{"formula": "SnGe", "sg": "Cm", "case": "P substituting for Ge (site 4 of 4), 1 in 16", "xc": "optB88-vdW", "D(E) averaged from about 0.4 eV below to about 0.4 eV above EF [states/eV per atom]": 0.232}
{"formula": "2H-Ag", "case": "Ta_Ag, 1 out of 36", "xc": "HSE06 hybrid DFT", "D(E) averaged from about 0.4 eV below to about 0.4 eV above EF [states/eV per atom]": 0.300}
{"formula": "MgYAu₄Al₂", "sg": "R-3m", "case": "V_Au⁰ (14-fold site), 32-site supercell", "xc": "r2SCAN meta-GGA", "D(E) averaged from about 0.4 eV below to about 0.4 eV above EF [states/eV per atom]": 0.365}
{"formula": "VSn4S5Se5", "sg": "P3m1", "case": "neutral Sn vacancy (site 3 of 4), 45-atom cell", "xc": "HSE06+D3(BJ)", "D(E) averaged from about 0.4 eV below to about 0.4 eV above EF [states/eV per atom]": 0.155, "spin polarisation of the electronic states near the Fermi level [%]": -14.61, "total magnetization of the cell [Bohr magnetons]": 7.367}
{"formula": "Zr3Ti3GeSi2", "sg": "P31m", "case": "Ta substituting for Ti, 1 in 9", "xc": "r2SCAN+SOC", "D(E) averaged from about 0.4 eV below to about 0.4 eV above EF [states/eV per atom]": 0.598}
{"formula": "FeCoNi4S8", "sg": "I-4m2", "case": "neutral S vacancy (next to 1 Co and 3 Ni), 28-atom cell", "xc": "r2SCAN+rVV10", "D(E) averaged from about 0.4 eV below to about 0.4 eV above EF [states/eV per atom]": 0.576}
{"formula": "TlPdF₃", "sg": "Pm-3m", "case": "Tl_Pd⁰, 40-site supercell", "xc": "HISS", "remark": "doubtful: the cells may be in different spin or electronic states, so their differences needn't come from the stated change", "D(E) averaged from about 0.4 eV below to about 0.4 eV above EF [states/eV per atom]": 0.159}
{"formula": "Au7Ag3", "sg": "P-1", "case": "neutral Ag-on-Au antisite (site 1 of 4), 30-atom cell", "xc": "r2SCAN meta-GGA", "D(E) averaged from about 0.4 eV below to about 0.4 eV above EF [states/eV per atom]": 0.246}
{"formula": "Hf6C3N2O", "sg": "P-1", "case": "neutral Hf vacancy (next to 3 C and 3 N), 36-atom cell", "xc": "r2SCAN meta-GGA", "D(E) averaged from about 0.4 eV below to about 0.4 eV above EF [states/eV per atom]": 0.200}
{"formula": "YNi₄As₂", "sg": "P4₂/mnm", "xc": "r2SCAN meta-GGA", "D(E) averaged from about 0.4 eV below to about 0.4 eV above EF [states/eV per atom]": 0.732}
{"formula": "Zr₃Zn₃N", "sg": "Fd-3m", "case": "Au_Zn (12-fold site), 1 out of 12", "xc": "vdW-DF", "D(E) averaged from about 0.4 eV below to about 0.4 eV above EF [states/eV per atom]": 0.666}
{"formula": "Mo5B3", "sg": "Fmmm", "case": "Ga substituting for B (10-fold site), 1 in 12", "xc": "SG4", "D(E) averaged from about 0.4 eV below to about 0.4 eV above EF [states/eV per atom]": 0.525}
{"formula": "La₂Pd₃Zn₄Al", "sg": "P-4m2", "xc": "HSEsol", "D(E) averaged from about 0.4 eV below to about 0.4 eV above EF [states/eV per atom]": 0.465}
{"formula": "Sc8MnFeCu6", "sg": "Fmmm", "xc": "r2SCAN meta-GGA", "D(E) averaged from about 0.4 eV below to about 0.4 eV above EF [states/eV per atom]": 0.799, "spin polarisation of the electronic states near the Fermi level [%]": -16.63, "max. atomic spin moment ms [Bohr magnetons]": 3.805, "mixing energy relative to Sc₄FeCu₃ and Sc₄MnCu₃ in the Pmmm structure [meV per atom]": -11.19}
{"formula": "ScZrSi", "sg": "P4/nmm", "case": "neutral Zr vacancy, 24-atom cell", "xc": "r2SCAN meta-GGA", "D(E) averaged from about 0.4 eV below to about 0.4 eV above EF [states/eV per atom]": 0.800}
{"formula": "TiCu₅In₂", "sg": "P4/mmm", "case": "V_Cu⁰ (8-fold site), 32-site supercell", "xc": "r2SCAN meta-GGA", "D(E) averaged from about 0.4 eV below to about 0.4 eV above EF [states/eV per atom]": 0.420}